Crystal & Space group & Case & Functional & Remark & Result \\
\hline
amorphous Si3N4 with 4.3 NH2 and 4.3 NH per nm² & - & (benzene)(1,3-cyclohexadiene)ruthenium adsorbed on a full inhibitor layer of acetylacetone (enol) (bound by Hacac + NH2* → C5H7O2* + NH3; 3.4 per nm²), less one molecule per cell,, 1.16 nm² cell & optB88-vdW//r2SCAN+rVV10 & not checked against measurements; one patch of a glass that a learned potential made; the slab has a lower form & molecular adsorption energy (negative if bound) -0.87 eV \\
4H-SiC & P63mc & N on C's site, on the 2b site with 4 Si neighbours at a mean 1.88 Å, in the growth that favours it most, with chemical potentials relative to the elements of -2.23 eV for N and -0.59 eV for C & r2SCAN with HSE06 band edges & not checked against measurements & formation energy with Fermi level at valence band top (charge +1) -1.20 eV; formation energy with Fermi level at valence band top (charge -1) 5.55 eV; formation energy with Fermi level in mid gap 0.37 eV \\
V_N near the interface of coherently strained Al₀.₂₅Ga₀.₇₅N on GaN(0001) & - & 6.2-Å depth in GaN relative to interface 2, (0001̄) (N-polar) GaN face adjoining Al₀.₂₅Ga₀.₇₅N, bonded to 4 Ga atoms & HISS & one site in one model; the same calculation in HSE06 missed its lab check & effective correlation energy U (charge +2) -0.07 eV; effective correlation energy U (charge +1) 2.77 eV; effective correlation energy U (charge 0) 0.05 eV \\
indium antimonide InSb & - & Ru replacing In & r2SCAN+rVV10 & - & distance from the Ru atom to its nearest neighbour, Sb (charge +1) 2.57 Å; displacement of the Ru atom from the lattice site (charge +1) 0.09 Å; distance from the Ru atom to its nearest neighbour, Sb (charge 0) 2.56 Å; displacement of the Ru atom from the lattice site (charge 0) 0.02 Å \\
gaseous Nb(NEt2)3⁻ & - & anion of: tris(diethylamido)niobium & ωB97M-V//ωB97X-D3(BJ) & - & ground-state spin multiplicity 4 \\
gas-phase reaction P(iBu)3 → P(iBu)2 + iBu & - & - & PBE0-D3(BJ) & - & bond dissociation enthalpy at 298 K 288.2 kJ/mol; reaction entropy at 298 K and 1 bar 220 J/(mol K) \\
layered hexagonal (held flat) Al0.75Sc0.25N with Ga on 16.7% of the cation sites & - & clamped to the wurtzite phase's (0001) plane at +1% biaxial strain, one quasi-random Al28Sc12Ga8N48 cell & DFT (r2SCAN) & not checked against measurements & lattice constant a 3.264 Å; lattice constant c 4.526 Å \\
AlF₃ on Ir(111) & - & - & detailed balance with unit sticking on RPBE//rev-vdW-DF2 & the same calculation in rev-vdW-DF2 missed its lab check on binding energies & log10 of the desorption rate constant in s⁻¹ (200 °C) 12.0; log10 of the desorption rate constant in s⁻¹ (300 °C) 12.7; log10 of the desorption rate constant in s⁻¹ (400 °C) 13.2 \\
silver substituted for one ruthenium atom 0.2 Å beneath the CsCl-type RuSi(110) surface terminated by both ruthenium and silicon & - & - & rev-vdW-DF2 & - & height of Ag above the clean surface's top atoms 0.30 Å; displacement of Ag from the lattice site 0.47 Å; distance from Ag to the nearest Si 2.65 Å; distance from Ag to the nearest Ru 2.97 Å; Bader charge of Ag -0.09 e; largest displacement of a host atom 0.18 Å \\
F⁻-induced scission of the Ge-H bond of GeH(GeH₃)F-H (a Ge model cluster) in water & - & 3 additional explicit H₂O, etchant at 1 mol L⁻¹, associative reaction path & LC-ωPBE-D3(BJ)/SMD//B3LYP-D4 & this method missed its lab check & Gibbs energy of the reactant complex relative to the separated reactants (25 °C) 39.8 kJ/mol; Gibbs energy of the intermediate relative to the separated reactants (adduct, 25 °C) 25.0 kJ/mol; Gibbs energy of the second transition state relative to the separated reactants (Ge-H breaks and H transfer, 25 °C) 171.0 kJ/mol; Gibbs energy of the product complex relative to the separated reactants (25 °C) 7.1 kJ/mol \\
Pd-Cu compound PdCu₄ & P4₂/m & at the r2SCAN equilibrium geometry & LAK + Boltzmann transport with a constant mean free path & the same calculation in r2SCAN missed its lab check & apparent carrier density from the size of the mean Hall coefficient at 295 K 26.2 ×10²² cm⁻³; Hall mobility at 295 K per nm of mean free path 0.246 cm²/(V s) \\
the reaction CH3CH2C(C)(O)CHCC* → CH3CH2C(C)O* + CHCC* on Ru(10-15) & - & - & RPBE//rev-vdW-DF2 & - & activation barrier from the adsorbed reactant 0.88 eV \\
zincblende BP & F4̄3m & Zn at an interstitial site & r2SCAN with HSE06 band edges & a lower state may be missing; a further charge may be stable & highest stable charge 2 e; lowest stable charge 0.00 e \\
(CH₃)₃CN(ads) → CH₃C(CH₂)(CH₃)N(ads) + H(ads) on tetragonal MoSi₂(112) (Si termination, Si precoverage 16.9 nm⁻²) & - & in-plane cell area 1.24 nm² & rev-vdW-DF2 & this method missed its lab check on clean surfaces' barriers; the surface itself rearranges; the layer rearranges into a lower form than its reference; the layer has a lower arrangement that the search missed; counts from the reactant's rearranged layer & activation barrier from the adsorbed reactant 2.04 eV; reverse activation barrier from the separately adsorbed products 2.65 eV \\
gas-phase dissociation In(OMe)2 → In(OMe) + OCH3 & - & - & r2SCAN-D4//ωB97X-D3(BJ) & not checked against measurements & bond dissociation energy at 0 K 1.19 eV \\
α-cristobalite SiO2(101) with 4.9 single silanols per nm² & - & surface O atom (bonded to Si, and to Ru of the adsorbate; 0.2 Å below the adsorbate-free surface's top heavy atom) beside the adsorbed product of the step O-Ru(C5H5)* + H2 → O-RuH* + CpH (earlier: RuCp2 binds at O-H and loses Cp as CpH), coverage 0.61 per nm² & HSE06 ΔSCF on r2SCAN+rVV10 geometries & its lab check passed, but had no case like this; the product may have lower forms & core-level O 1s binding energy (from the vacuum level of the adsorbate-free surface, calibrated to one measured line) 535.73 eV; core-level O 1s binding-energy shift (relative to the substrate's own line) -2.23 eV \\
GeH₂(OH)-GeH₃ + HF reaction in water (Ge-Ge cleavage, Ge cluster model) & - & 3 additional explicit H₂O, etchant at 1 mol L⁻¹, associative reaction path & PBE0-D3(BJ)/SMD//B3LYP-D4 & this method missed its lab check; the change with temperature is unreliable; ωB97M-V's barriers for Ge and SiGe are far above those from measured etch rates & log10 of the Eyring rate per bond in s⁻¹ (80 °C, 1 mol/L of etchant) -9.1 \\
low-density a-InGaZnO₄ (ρ = 4.75 g/cm³) & - & O atom (bonded to 1 Ga and 3 Zn; to 1 Ga and 2 Zn without the defect; 2.44 Å from the defect) at an O vacancy holding one H (charge +1; as H on metal; the missing O was bonded to 2 Ga and 1 Zn; nearest metals Zn at 2.0 Å, Ga at 2.5 Å, Ga at 3.3 Å, In at 3.6 Å and In at 3.7 Å) & DFT (r2SCAN) & not checked against measurements; a learned potential made the glass; includes a lasting rearrangement of the glass; without the cell's charged background, about 0.2 eV higher per unit of positive charge; with the core hole its sign may differ & initial-state O 1s binding-energy shift (relative to its element's mean in the defect-free film) 0.28 eV; initial-state O 1s binding-energy shift (relative to the same atom without the defect) 0.54 eV \\
reaction Ni(iPr-amd)2* → Ni(CH3CH(CH3)NC(CH3)NC(CH3)CH3)(iPr-amd)* + H* on Ni-terminated δ-Ni2Si(100) (axes b < a < c) & - & iPr-amd: N,N'-diisopropylacetamidinate & harmonic transition-state theory on optB88-vdW//rev-vdW-DF2 & the same calculation in rev-vdW-DF2 missed its lab check on barriers; the barrier may be too low, as DFT didn't follow the whole path & log10 of the forward rate constant in s⁻¹ (200 °C) 3.7; log10 of the forward rate constant in s⁻¹ (300 °C) 5.2; log10 of the forward rate constant in s⁻¹ (400 °C) 6.3; log10 of the backward rate constant in s⁻¹ (300 °C, per site at unit coverages) -0.4; log10 of the reaction probability per collision from the gas (300 °C) 0.0 \\
tetragonal TiBaO₃ & P4mm & As replacing O, 1b site, CN = 2 (Ti), d_avg = 2.05 Å & DD-RSH-CAM & the perfect host is probably unstable at 0 K; this method missed its lab check & transition level above valence band (+3/+1) 3.01 eV; transition level below conduction band (+3/+1) 1.34 eV; transition level above valence band (+1/-1) 3.02 eV; transition level below conduction band (+1/-1) 1.34 eV \\
lanthanum zinc germanide La₂Zn₃Ge₆ & Cmcm & geometry optimized at the r²SCAN level, axis convention c < a < b & DFT (r2SCAN) & - & ballistic conductance per area (across the (001) plane) 0.199 ×10¹⁵ S/m²; ballistic conductance per area (across the (100) plane) 0.198 ×10¹⁵ S/m²; ballistic conductance per area (across the (010) plane) 0.0978 ×10¹⁵ S/m²; ballistic conductance per area (across the (110) plane) 0.195 ×10¹⁵ S/m²; ballistic conductance per area (across the (101) plane) 0.215 ×10¹⁵ S/m²; ballistic conductance per area (across the (011) plane) 0.195 ×10¹⁵ S/m² \\
gas-phase dissociative ionization e⁻ + CuCl(thf) → CuCl⁺ + THF + 2 e⁻ & - & thf: tetrahydrofuran & PBE0-D3(BJ)//ωB97X-D3(BJ) & not checked against measurements & thermochemical threshold energy at 0 K 11.35 eV \\
aqueous cleavage of the Si-O bond of Si(CH3)3-OSi(OH)3 (a cluster model of a silylated oxide or low-k film) by water (helped by F⁻) & - & direct mechanism with no adduct intermediate, 3 additional explicit waters, etchant concentration 1 mol/L & ωB97M-V/SMD//B3LYP-D4 & this method missed its lab check & Gibbs energy of the reactant complex relative to the separated reactants (25 °C) 11.2 kJ/mol; Gibbs energy of the transition state relative to the separated reactants (Si-O forms, Si-O breaks and H transfer, 25 °C) 112.2 kJ/mol; Gibbs energy of the product complex relative to the separated reactants (25 °C) 24.1 kJ/mol \\
ferroelectric Pca2_1 Hf₀.₅Zr₀.₅O₂(001) film sandwiched between O-terminated RuO₂(100) electrodes under short-circuit conditions & - & 8 cation planes thick, ordered alloy, rutile RuO2 strained to fit the film, abrupt single-domain model, polarization counted from cubic fluorite & spin-polarized r2SCAN+rVV10 on geometries relaxed without spin & the same calculation in HSE06 missed its lab check; sensitive to spin; the film became distorted at an interface & electron barrier (interface that the polarization points away from) 3.71 eV; electron barrier (interface that the polarization points toward) 1.98 eV; hole barrier (interface that the polarization points away from) 0.88 eV; hole barrier (interface that the polarization points toward) 2.60 eV \\